Computed values

Task: estimate the optB86b-vdW on r2SCAN geometries result for dissolved Ni in MoSi2 [I4/mmm] (rich limits set by the pure elements or spontaneous vacancies, ignoring other compounds) (remark: the same calculation in r2SCAN missed its lab check; may not be converged with the cell's size; this route is in doubt).
Answer: activation energy for Mo-vacancy-mediated diffusion at equilibrium under Mo-rich conditions, referenced to the most stable site 10.46 eV, Q (V_Si mechanism, equilibrium, Mo-rich, from the most stable site) 2.33 eV, Q (V_Mo mechanism, equilibrium, Si-rich, from the most stable site) 7.77 eV and activation energy for Si-vacancy-mediated diffusion at equilibrium under Si-rich conditions, referenced to the most stable site 3.78 eV